Computed values

Sr2TiRuO6 (I4/m) was studied in PBEsol, where its net spin moment equals 0.20 Bohr magnetons per atom.